Simulation summary

| compound | space group | system | theory | remark | ²⁹Si isotropic hyperfine coupling constant [MHz] | axial spin-dipolar term b of the ²⁹Si A-tensor (A∥ = a_iso + 2b) [MHz] |
|---|---|---|---|---|---|---|
| 4H-silicon carbide | No. 186 | B(C)-Mg(Si) complex, 4H polytype, charge -2, spin 1/2, on the quasi-cubic site of C and the quasi-cubic site of Si, about C3v symmetry, nucleus: Si with 1 B at 1.89 Å and 3 C at 1.89 to 1.92 Å, 1.89 Å from the atom with the most spin, mean of 3 alike | PBEsol on HSE06 geometries | the isotropic part lacks core polarization | 20.4 | 0.83 |
| Si (silicon) | - | Ga(Si)-Se(Si) complex, charge 0, spin 1/2, about C3v symmetry, nucleus: Si with 4 Si at 2.35 to 2.36 Å, 3.72 Å from the atom with the most spin, mean of 6 alike | PBEsol on HSE06 geometries | probably depends on the cell's size; the isotropic part lacks core polarization | -13.1 | -0.62 |